Simulation summary

crystal, symmetry, system, method, remark, result
Rh2Ni4AlGe5, I4/mmm, -, PBEsol, -, frequency of the lowest Γ-point optical mode (negative values denote imaginary frequencies) -43.33 cm⁻¹
LuOH, #166, -, MS0, -, average volume per atom 12 Å³ per atom
LaYPtRh, Amm2, -, PBEsol, -, density of electronic states g(E) within roughly 0.2 eV on either side of the Fermi level 0.519 states/eV per atom; average Fermi velocity 4.975 10⁵ m/s; Voigt–Reuss–Hill shear modulus 29.95 GPa; Young's modulus (Voigt–Reuss–Hill average) 81.66 GPa; polarization-averaged intraband plasma energy 4.240 eV; direction-averaged ρλ 15.50 10⁻¹⁶ Ω m²
LaHCl2, R3m, -, r2SCAN+D3(BJ), -, conduction-band effective mass 3.42 m_0
In2S2Se, #44, -, BEEF-vdW, -, theoretical E_gap 0.3 eV
Ga2AsN, #115, -, HSE06, doubtful: it includes the strain energy of another functional's geometry, formation energy referenced to the F-43m phases of GaAs and GaN 355.0 meV per atom
IrCu7, #225, -, HSE03+SOC, -, theoretical E_gap 0.0 eV
Mg3Cu2In, P4/mmm, on the lattice of Mg3Pd2In, r2SCAN, -, "ρab (phonon-limited, 300 K) 6.115 uOhm cm; phonon resistivity ρph parallel to c at T = 300 K 7.573 uOhm cm; electron-phonon coupling strength λ 0.368; mean free path le of conduction electrons at 300 K 15.35 nm"
ordered Ge0.75Si0.25, #115, -, HSE06, doubtful: it includes the strain energy of another functional's geometry, formation enthalpy 0.0 eV atom⁻¹
LaScNi2Sn2, #164, +2.25% shear strain between [11-20] and [0001], WC, -, density of electronic states g(E) within roughly 0.2 eV on either side of the Fermi level 0.516 states/eV per atom
ordered SiSe1.5S0.5, #4, -, r2SCAN+D4, -, average volume per atom 26 Å³ per atom
VSn3Se8, #10, -, r2SCAN+D3(BJ), -, magnetic moment 0.1 μB per atom
Au3Ge, Pm-3m, -, WC, -, density of electronic states g(E) within roughly 0.2 eV on either side of the Fermi level 0.297 states/eV per atom
CdAl4P4Se, R3m, -, PET-OMAD-S (machine-learned potential), -, bulk modulus 76 GPa
SrZrP2O8, #12, -, r2SCAN, -, frequency of the lowest Γ-point optical mode (negative values denote imaginary frequencies) -38.12 cm⁻¹; average ε∞ 2.900; polarization-averaged long-wavelength refractive index 1.703
NaGeO6I, #149, "-3% biaxial strain in the (0001) plane, other dimensions held", sX-LDA, -, theoretical lowest direct band-gap energy E_dir 6.183 eV; total energy per atom referenced to zero strain 30.26 meV per atom; mean biaxial stress (tension positive) -14.16 GPa